Simulation summary

| crystal | symmetry | system | theory | remark | result |
|---|---|---|---|---|---|
| monoclinic ordered Hf$_{0.5}$Zr$_{0.5}$O$_{2}$ | Pc | Co$_{\mathrm{i}}$ migration, an ordered alloy, path: the lowest for long-range travel along one line, charge 0 | r²SCAN | a rival form or path lies close; the supercell may bias an open shell's anisotropy; not checked against measurements | biaxial strain sensitivity of the activation energy for migration, (001) plane, tension positive -109 meV/%; dE_m/dε (uniaxial stress ∥ [100], tensile ε > 0) -45 meV/% |
| m-ZrO$_{2}$ | - | Cr$_{\mathrm{i}}$ migration, path: the lowest for long-range travel along one line, charge +3 | GGA-PBEsol | a rival form or path lies close; the supercell may bias an open shell's anisotropy; not checked against measurements | biaxial strain sensitivity of the activation energy for migration, (001) plane, tension positive -62 meV/%; dE_m/dε (uniaxial stress ∥ [100], tensile ε > 0) 48 meV/% |
| cubic In$_{2}$O$_{3}$ | - | V$_{\mathrm{In}}$-mediated Fe$_{\mathrm{In}}$ diffusion, path: the lowest for long-range travel, charge -3 | r²SCAN | a rival form or path lies close; the supercell may bias an open shell's anisotropy; not checked against measurements | minimum ∂E$_{m}$/∂ε$_{biax}$ over orientations, (001) plane, tensile strain positive -56 meV/%; highest slope of migration energy vs. tensile biaxial strain in the (001) plane among hop orientations 92 meV/%; smallest signed change in migration barrier per unit tensile strain over all orientations, uniaxial stress along [110] -43 meV/%; largest (most positive) strain coefficient of the migration energy among orientations, under uniaxial tension along [110] 95 meV/% |
| HfO2 | Pca21 | Ni migration by the interstitial mechanism, path: the lowest for long-range travel along one line, charge +2 | HSE | the supercell may bias an open shell's anisotropy; not checked against measurements | biaxial strain sensitivity of the activation energy for migration, (001) plane, tension positive 16 meV/%; dE_m/dε (uniaxial stress ∥ [100], tensile ε > 0) -1 meV/% |
| 2H-AlN | - | Ta$_{\mathrm{i}}$ migration, path: the lowest for long-range travel within one plane, charge +2 | r²SCAN | the supercell may bias an open shell's anisotropy; not checked against measurements | biaxial strain sensitivity of the activation energy for migration, (001) plane, tension positive -32 meV/%; smallest signed change in migration barrier per unit tensile strain over all orientations, uniaxial stress along [100] -78 meV/%; largest (most positive) strain coefficient of the migration energy among orientations, under uniaxial tension along [100] 44 meV/% |
| 4H-SiC | P63mc | As migration by the interstitial mechanism, path: the lowest for long-range travel within one plane, charge +1 | r²SCAN | a change of spin could lower the barrier; a rival form or path lies close; the supercell may bias an open shell's anisotropy; not checked against measurements | biaxial strain sensitivity of the activation energy for migration, (001) plane, tension positive 35 meV/%; smallest signed change in migration barrier per unit tensile strain over all orientations, uniaxial stress along [100] 10 meV/%; largest (most positive) strain coefficient of the migration energy among orientations, under uniaxial tension along [100] 23 meV/% |
| hexagonal La$_{2}$O$_{3}$ | - | V$_{\mathrm{La}}$-mediated Fe$_{\mathrm{La}}$ diffusion, path: the lowest for long-range travel within one plane, charge -3 | GGA-PBEsol | a rival form or path lies close; the supercell may bias an open shell's anisotropy; not checked against measurements | biaxial strain sensitivity of the activation energy for migration, (001) plane, tension positive 66 meV/%; smallest signed change in migration barrier per unit tensile strain over all orientations, uniaxial stress along [100] -9 meV/%; largest (most positive) strain coefficient of the migration energy among orientations, under uniaxial tension along [100] 32 meV/% |
| wurtzite GaN | P63mc | Ti migration by the interstitial mechanism, path: the lowest for long-range travel within one plane, charge +2 | r²SCAN | a change of spin could lower the barrier; the supercell may bias an open shell's anisotropy; not checked against measurements | biaxial strain sensitivity of the activation energy for migration, (001) plane, tension positive -73 meV/%; smallest signed change in migration barrier per unit tensile strain over all orientations, uniaxial stress along [100] -93 meV/%; largest (most positive) strain coefficient of the migration energy among orientations, under uniaxial tension along [100] 48 meV/% |
| β-Ga$_{2}$O$_{3}$ | - | Fe$_{\mathrm{i}}$ migration, path: the lowest for long-range travel along one line, charge +2 | HSE | a rival form or path lies close; the supercell may bias an open shell's anisotropy; not checked against measurements | biaxial strain sensitivity of the activation energy for migration, (001) plane, tension positive -22 meV/%; dE_m/dε (uniaxial stress ∥ [100], tensile ε > 0) -76 meV/% |